DFT results

At the DFT (r2SCAN) level, magnesium on the silicon site next to a silicon antisite on the nitrogen site in β-silicon nitride (P6$_3$/m) (charge -2, C1 but nearly Cs symmetry, local vibrational mode: the 3rd highest of 4 found about its light atoms, mostly of atoms other than the defect's Mg) (remark: further local modes may be missing; may lie within the host's longitudinal optical band) shows a fraction of the mode's kinetic energy on an N atom 1.94 Å from the defect's Mg (larger fraction of 2 such atoms) of 0.47, a KE(N)/KE(mode) for N at 1.94 Å from defect Mg (lower ratio of 2 such atoms) of 0.27, a squared amplitude of the normalised mass-weighted eigenvector on a nearby Si atom (highest value among 3 such atoms) of 0.06, a squared amplitude of the normalised mass-weighted eigenvector on a nearby Si atom (2nd largest value among 3 such atoms) of 0.04 and a mode kinetic energy fraction on the 3rd-largest contributor of 3 nearby Si atoms of 0.03.
According to DFT (r2SCAN), Ag solute diffusion along the fcc-Au Σ7 (321)/[-111] symmetric tilt GB (remark: this method missed its lab check) has a segregation energy, E$_{seg}$, with respect to the most stable bulk site in Au (negative for attraction) of -0.01 eV.
According to r²SCAN + Boltzmann transport, the (110) surface of CuAl$_2$ (θ) with one Ru atom per periodic cell adsorbed on its terminating Al plane (cut with its top layer 1.35 Å above the next (Al) layer, termination variant 1, 163 Å² surface cell) (remark: this method missed its lab check on pure metals) has a surface diffuseness 1 − p (0 = fully specular) of 0.639, a resistivity increase due to surface scattering times film thickness, per surface, for thick films, averaged over the direction of current flow of 8.37 μΩ cm nm, a thickness-normalized surface resistivity contribution, Δρ·t per surface, thick film, [001] current direction of 7.39 μΩ cm nm, a thickness-normalized surface resistivity contribution, Δρ·t per surface, thick film, [1-10] current direction of 9.34 μΩ cm nm, a σ$_d$ (diffuse scattering, per defect) of 41.2 Å² and an increase in ρt over the clean surface, normalized to 1 defect per nm² of 5.39 μΩ cm nm.
At the harmonic transition-state theory on rev-vdW-DF2 level, the elementary step *Zn(C2H5) + *RuF5 → *Zn(C2H5)F + *RuF4 on the Ru(0001) surface (remark: this method missed its lab check on barriers; further bonds break past the saddle) shows a log10 of the forward rate constant in s⁻¹ at 200 °C, per site at unit coverages of 12.0, a log10 of the forward rate constant in s⁻¹ at 300 °C, per site at unit coverages of 12.1, a log10 of the forward rate constant in s⁻¹ at 400 °C, per site at unit coverages of 12.2 and a log10 of the site-normalized backward rate constant in s⁻¹ at unit coverages, 300 °C of 8.8.